Relaxed structures from a DFT study of SiHCl3 adsorbed on Si-terminated CoSi2(111) precovered with 3.6 CO per nm²

They can include metastable forms and reference structures, such as a clean host or a free molecule. Learned potentials proposed many of the starting structures, and made any amorphous part.

A slab (C4Cl3Co36HO4Si73), relaxed in rev-vdW-DF2 with the first 54 atoms held:
121
Lattice="11.3475 0 0 -5.6737 9.8272 0 0 0 30" pbc="T T F"
Si 0 2.184 6
Si 3.783 2.184 6
Si 7.565 2.184 6
Si -1.891 5.46 6
Si 1.891 5.46 6
Si 5.674 5.46 6
Si -3.782 8.735 6
Si 0 8.735 6
Si 3.783 8.735 6
Co 1.891 1.092 6.772
Co 5.674 1.092 6.772
Co 9.456 1.092 6.772
Co 0 4.368 6.772
Co 3.783 4.368 6.772
Co 7.565 4.368 6.772
Co -1.891 7.643 6.772
Co 1.891 7.643 6.772
Co 5.674 7.643 6.772
Si 0 0 7.544
Si 3.783 0 7.544
Si 7.565 0 7.544
Si -1.891 3.276 7.544
Si 1.891 3.276 7.544
Si 5.674 3.276 7.544
Si -3.783 6.552 7.544
Si 0 6.552 7.544
Si 3.783 6.552 7.544
Si 1.891 1.092 9.088
Si 5.674 1.092 9.088
Si 9.456 1.092 9.088
Si 0 4.368 9.088
Si 3.783 4.368 9.088
Si 7.565 4.368 9.088
Si -1.891 7.643 9.088
Si 1.891 7.643 9.088
Si 5.674 7.643 9.088
Co 0 0 9.861
Co 3.783 0 9.861
Co 7.565 0 9.861
Co -1.891 3.276 9.861
Co 1.891 3.276 9.861
Co 5.674 3.276 9.861
Co -3.783 6.552 9.861
Co 0 6.552 9.861
Co 3.783 6.552 9.861
Si 0 2.184 10.633
Si 3.783 2.184 10.633
Si 7.565 2.184 10.633
Si -1.891 5.46 10.633
Si 1.891 5.46 10.633
Si 5.674 5.46 10.633
Si -3.782 8.735 10.633
Si 0 8.735 10.633
Si 3.783 8.735 10.633
Si -0.016 0.031 12.162
Si 3.756 -0.001 12.168
Si 7.574 0 12.161
Si 1.882 3.263 12.177
Si 5.68 3.294 12.177
Si 9.427 3.268 12.162
Si -3.779 6.548 12.168
Si -0.01 6.575 12.167
Si 3.754 6.568 12.177
Co 3.793 2.179 12.947
Co -1.885 5.453 12.946
Co 1.861 5.455 12.948
Co 5.663 5.49 12.949
Co -3.815 8.733 12.945
Co -0.01 8.764 12.946
Co -0.034 2.204 12.998
Co 7.554 2.167 13
Co 3.793 8.755 12.998
Si 1.881 1.1 13.687
Si 5.661 1.097 13.721
Si -0.017 4.379 13.724
Si 3.77 4.375 13.684
Si 7.552 4.378 13.692
Si -1.905 7.652 13.677
Si 1.875 7.651 13.69
Si 5.663 7.653 13.722
Si 9.442 1.101 13.753
Si 3.809 2.171 15.228
Si 1.823 5.444 15.228
Si -1.872 5.477 15.22
Si 5.649 5.526 15.231
Si -3.827 8.71 15.219
Si -0.047 8.786 15.217
Si -0.037 2.234 15.281
Si 7.519 2.17 15.283
Si 3.799 8.743 15.281
Co 1.873 1.107 15.994
Co 3.759 4.38 15.996
Co 7.539 4.389 16.003
Co -1.917 7.659 15.998
Co 1.865 7.652 16.001
Co 5.654 1.109 16.368
Co 9.433 1.108 16.384
Co -0.019 4.379 16.362
Co 5.643 7.658 16.367
Si 0.081 0.06 16.645
Si 1.972 3.237 16.644
Si 5.644 3.402 16.648
Si 9.346 3.358 16.646
Si 3.664 6.498 16.638
Si -0.03 6.666 16.645
Si 1.86 9.73 16.639
Si -1.998 9.789 16.645
Si -3.72 6.524 16.655
C 9.435 1.113 18.132
C 5.671 1.162 18.11
C 0.084 4.384 18.103
C 5.527 7.611 18.108
O 9.435 1.118 19.294
O 5.701 1.185 19.273
O 0.147 4.388 19.264
O 5.439 7.594 19.267
H -0.597 7.735 19.494
Cl -2.858 6.001 20.031
Cl -2.966 9.335 19.973
Si -1.78 7.711 20.381
Cl -1.198 7.763 22.332

A slab (C4Cl3Co36HO4Si73), relaxed in rev-vdW-DF2 with the first 54 atoms held:
121
Lattice="11.3475 0 0 -5.6737 9.8272 0 0 0 30" pbc="T T F"
Si 0 2.184 6
Si 3.783 2.184 6
Si 7.565 2.184 6
Si -1.891 5.46 6
Si 1.891 5.46 6
Si 5.674 5.46 6
Si -3.782 8.735 6
Si 0 8.735 6
Si 3.783 8.735 6
Co 1.891 1.092 6.772
Co 5.674 1.092 6.772
Co 9.456 1.092 6.772
Co 0 4.368 6.772
Co 3.783 4.368 6.772
Co 7.565 4.368 6.772
Co -1.891 7.643 6.772
Co 1.891 7.643 6.772
Co 5.674 7.643 6.772
Si 0 0 7.544
Si 3.783 0 7.544
Si 7.565 0 7.544
Si -1.891 3.276 7.544
Si 1.891 3.276 7.544
Si 5.674 3.276 7.544
Si -3.783 6.552 7.544
Si 0 6.552 7.544
Si 3.783 6.552 7.544
Si 1.891 1.092 9.088
Si 5.674 1.092 9.088
Si 9.456 1.092 9.088
Si 0 4.368 9.088
Si 3.783 4.368 9.088
Si 7.565 4.368 9.088
Si -1.891 7.643 9.088
Si 1.891 7.643 9.088
Si 5.674 7.643 9.088
Co 0 0 9.861
Co 3.783 0 9.861
Co 7.565 0 9.861
Co -1.891 3.276 9.861
Co 1.891 3.276 9.861
Co 5.674 3.276 9.861
Co -3.783 6.552 9.861
Co 0 6.552 9.861
Co 3.783 6.552 9.861
Si 0 2.184 10.633
Si 3.783 2.184 10.633
Si 7.565 2.184 10.633
Si -1.891 5.46 10.633
Si 1.891 5.46 10.633
Si 5.674 5.46 10.633
Si -3.782 8.735 10.633
Si 0 8.735 10.633
Si 3.783 8.735 10.633
Si -0.007 0.03 12.162
Si 3.749 -0.001 12.162
Si 7.568 -0.001 12.166
Si 1.897 3.269 12.161
Si 5.644 3.293 12.177
Si 9.443 3.264 12.177
Si 3.757 6.547 12.168
Si -3.775 6.565 12.176
Si -0.012 6.575 12.167
Co 7.533 2.179 12.948
Co -1.882 5.454 12.95
Co 1.862 5.454 12.949
Co 5.663 5.488 12.949
Co 3.792 8.733 12.943
Co -0.015 8.764 12.945
Co 0.009 2.203 12.998
Co 3.769 2.166 12.999
Co -3.815 8.754 12.995
Si 5.659 1.097 13.723
Si 9.441 1.099 13.687
Si -0.01 4.378 13.722
Si 3.768 4.379 13.694
Si 7.553 4.375 13.686
Si -1.902 7.649 13.691
Si 1.877 7.651 13.677
Si 5.656 7.652 13.721
Si 1.876 1.1 13.752
Si 7.492 2.172 15.23
Si -1.865 5.445 15.232
Si 1.824 5.473 15.226
Si 5.653 5.525 15.231
Si 3.774 8.709 15.212
Si 0 8.786 15.218
Si -0.009 2.238 15.281
Si 3.779 2.169 15.285
Si -3.839 8.739 15.274
Co 9.422 1.106 15.996
Co 3.761 4.388 16.007
Co 7.542 4.381 15.998
Co -1.912 7.653 16.004
Co 1.866 7.659 15.996
Co 1.861 1.101 16.377
Co 5.645 1.111 16.361
Co -0.024 4.376 16.371
Co 5.656 7.66 16.357
Si 11.215 0.059 16.621
Si 9.332 3.238 16.642
Si 5.658 3.401 16.643
Si -3.71 6.499 16.645
Si 3.674 6.524 16.648
Si -1.903 9.734 16.64
Si 1.961 3.349 16.662
Si -0.016 6.665 16.656
Si 1.951 9.785 16.652
C 1.8 0.993 18.12
C 5.688 1.167 18.105
C -0.106 4.367 18.115
C 5.776 7.684 18.096
O 1.75 0.899 19.277
O 5.709 1.196 19.266
O -0.155 4.354 19.276
O 5.863 7.721 19.255
H 5.155 4.927 19.493
Cl 2.741 6.478 19.907
Si 4.116 5.079 20.532
Cl 3.153 3.3 20.786
Cl 4.954 5.688 22.285

A slab (C4Cl3Co36HO4Si73), relaxed in rev-vdW-DF2 with the first 54 atoms held:
121
Lattice="11.3475 0 0 -5.6737 9.8272 0 0 0 30" pbc="T T F"
Si 0 2.184 6
Si 3.783 2.184 6
Si 7.565 2.184 6
Si -1.891 5.46 6
Si 1.891 5.46 6
Si 5.674 5.46 6
Si -3.782 8.735 6
Si 0 8.735 6
Si 3.783 8.735 6
Co 1.891 1.092 6.772
Co 5.674 1.092 6.772
Co 9.456 1.092 6.772
Co 0 4.368 6.772
Co 3.783 4.368 6.772
Co 7.565 4.368 6.772
Co -1.891 7.643 6.772
Co 1.891 7.643 6.772
Co 5.674 7.643 6.772
Si 0 0 7.544
Si 3.783 0 7.544
Si 7.565 0 7.544
Si -1.891 3.276 7.544
Si 1.891 3.276 7.544
Si 5.674 3.276 7.544
Si -3.783 6.552 7.544
Si 0 6.552 7.544
Si 3.783 6.552 7.544
Si 1.891 1.092 9.088
Si 5.674 1.092 9.088
Si 9.456 1.092 9.088
Si 0 4.368 9.088
Si 3.783 4.368 9.088
Si 7.565 4.368 9.088
Si -1.891 7.643 9.088
Si 1.891 7.643 9.088
Si 5.674 7.643 9.088
Co 0 0 9.861
Co 3.783 0 9.861
Co 7.565 0 9.861
Co -1.891 3.276 9.861
Co 1.891 3.276 9.861
Co 5.674 3.276 9.861
Co -3.783 6.552 9.861
Co 0 6.552 9.861
Co 3.783 6.552 9.861
Si 0 2.184 10.633
Si 3.783 2.184 10.633
Si 7.565 2.184 10.633
Si -1.891 5.46 10.633
Si 1.891 5.46 10.633
Si 5.674 5.46 10.633
Si -3.782 8.735 10.633
Si 0 8.735 10.633
Si 3.783 8.735 10.633
Si -0.01 0.029 12.162
Si 1.897 3.27 12.161
Si 5.646 3.292 12.178
Si 9.443 3.263 12.178
Si 3.756 6.549 12.166
Si -3.777 6.566 12.177
Si -0.012 6.576 12.166
Si -1.924 9.824 12.161
Si 1.895 9.824 12.166
Co 7.534 2.177 12.949
Co -1.881 5.455 12.947
Co 1.862 5.456 12.948
Co 5.661 5.488 12.948
Co 3.79 8.732 12.947
Co -0.013 8.762 12.947
Co 0.01 2.203 12.998
Co 3.771 2.164 12.996
Co -3.817 8.754 12.997
Si 1.877 1.1 13.748
Si 5.661 1.095 13.721
Si 9.441 1.098 13.69
Si -0.011 4.379 13.72
Si 3.768 4.378 13.69
Si 7.552 4.375 13.68
Si -1.902 7.649 13.689
Si 1.877 7.652 13.685
Si 5.654 7.652 13.723
Si 7.495 2.171 15.234
Si -1.868 5.446 15.232
Si 1.825 5.479 15.22
Si 5.651 5.525 15.233
Si 3.775 8.708 15.219
Si 0.002 8.783 15.219
Si -0.011 2.237 15.278
Si 3.787 2.165 15.277
Si -3.847 8.739 15.277
Co 9.427 1.107 16.001
Co 3.763 4.384 16
Co 7.542 4.381 15.986
Co -1.915 7.651 16
Co 1.867 7.658 16.015
Co 1.866 1.106 16.377
Co 5.645 1.106 16.365
Co -0.022 4.378 16.367
Co 5.651 7.658 16.363
Si 11.225 0.063 16.628
Si 9.335 3.247 16.644
Si 1.962 3.35 16.631
Si 5.664 3.394 16.643
Si -3.721 6.499 16.646
Si -1.91 9.729 16.63
Si 3.671 6.513 16.658
Si -0.024 6.665 16.657
Si 1.954 9.791 16.659
C 1.863 1.106 18.124
C 5.61 1.069 18.108
C 0.026 4.37 18.11
C 5.634 7.708 18.106
O 5.566 1.024 19.27
O 1.861 1.107 19.286
O 0.085 4.357 19.271
O 5.616 7.769 19.267
Cl 8.478 2.696 20.045
Cl 5.604 4.409 20.038
Cl -2.823 6.04 20.05
Si 7.532 4.381 20.726
H 7.526 4.378 22.2

A slab (C4Cl3Co36HO4Si73), relaxed in rev-vdW-DF2 with the first 54 atoms held:
121
Lattice="11.3475 0 0 -5.6737 9.8272 0 0 0 30" pbc="T T F"
Si 0 2.184 6
Si 3.783 2.184 6
Si 7.565 2.184 6
Si -1.891 5.46 6
Si 1.891 5.46 6
Si 5.674 5.46 6
Si -3.782 8.735 6
Si 0 8.735 6
Si 3.783 8.735 6
Co 1.891 1.092 6.772
Co 5.674 1.092 6.772
Co 9.456 1.092 6.772
Co 0 4.368 6.772
Co 3.783 4.368 6.772
Co 7.565 4.368 6.772
Co -1.891 7.643 6.772
Co 1.891 7.643 6.772
Co 5.674 7.643 6.772
Si 0 0 7.544
Si 3.783 0 7.544
Si 7.565 0 7.544
Si -1.891 3.276 7.544
Si 1.891 3.276 7.544
Si 5.674 3.276 7.544
Si -3.783 6.552 7.544
Si 0 6.552 7.544
Si 3.783 6.552 7.544
Si 1.891 1.092 9.088
Si 5.674 1.092 9.088
Si 9.456 1.092 9.088
Si 0 4.368 9.088
Si 3.783 4.368 9.088
Si 7.565 4.368 9.088
Si -1.891 7.643 9.088
Si 1.891 7.643 9.088
Si 5.674 7.643 9.088
Co 0 0 9.861
Co 3.783 0 9.861
Co 7.565 0 9.861
Co -1.891 3.276 9.861
Co 1.891 3.276 9.861
Co 5.674 3.276 9.861
Co -3.783 6.552 9.861
Co 0 6.552 9.861
Co 3.783 6.552 9.861
Si 0 2.184 10.633
Si 3.783 2.184 10.633
Si 7.565 2.184 10.633
Si -1.891 5.46 10.633
Si 1.891 5.46 10.633
Si 5.674 5.46 10.633
Si -3.782 8.735 10.633
Si 0 8.735 10.633
Si 3.783 8.735 10.633
Si -0.009 0.029 12.162
Si 1.896 3.269 12.161
Si 5.646 3.292 12.177
Si 9.442 3.262 12.177
Si 3.756 6.549 12.166
Si -3.776 6.566 12.177
Si -0.013 6.575 12.168
Si -1.924 9.825 12.162
Si 1.895 9.825 12.167
Co -1.883 5.453 12.948
Co 1.861 5.455 12.946
Co 5.662 5.489 12.947
Co 3.791 8.733 12.947
Co -0.013 8.763 12.947
Co 0.008 2.202 12.997
Co 3.771 2.165 12.996
Co 7.534 2.178 12.95
Co -3.816 8.755 12.997
Si 1.877 1.101 13.749
Si 5.661 1.095 13.722
Si 9.44 1.098 13.693
Si -0.011 4.378 13.721
Si 3.769 4.378 13.689
Si 7.552 4.375 13.684
Si -1.902 7.648 13.688
Si 1.878 7.652 13.681
Si 5.655 7.653 13.723
Si 7.493 2.17 15.233
Si -1.868 5.443 15.232
Si 1.826 5.479 15.217
Si 5.651 5.528 15.23
Si 3.775 8.708 15.22
Si 0.001 8.784 15.223
Si -0.015 2.233 15.276
Si 3.789 2.167 15.278
Si -3.844 8.743 15.279
Co 9.424 1.105 16.006
Co 3.764 4.388 15.998
Co 7.541 4.382 15.993
Co -1.913 7.652 15.997
Co 1.867 7.657 16.005
Co 1.864 1.11 16.377
Co 5.644 1.109 16.366
Co -0.023 4.374 16.364
Co 5.655 7.658 16.363
Si 11.225 0.059 16.633
Si 9.33 3.243 16.648
Si 1.964 3.355 16.626
Si 5.661 3.402 16.644
Si -3.715 6.502 16.644
Si -1.908 9.73 16.64
Si 3.669 6.517 16.656
Si -0.021 6.658 16.654
Si 1.949 9.786 16.66
C 1.837 1.149 18.123
C 5.642 1.176 18.108
C -0.014 4.261 18.106
C 5.657 7.653 18.107
O 1.817 1.175 19.285
O 5.622 1.214 19.271
O 0.016 4.159 19.263
O 5.656 7.67 19.269
H -2.371 8.776 19.549
Cl -2.755 5.952 20.019
Cl 0.192 7.532 20.023
Si -1.812 7.728 20.422
Cl -2.072 8.217 22.381
